First-principles data

We ran PBE0 on Sr2CaMgF8 in I4/mmm, tetragonal (remark: doubtful: it includes the strain energy of another functional's geometry) and found that its SrCaF4–SrMgF4 mixing energy (P4/mmm endmembers as reference) is 4.381 meV atom⁻¹.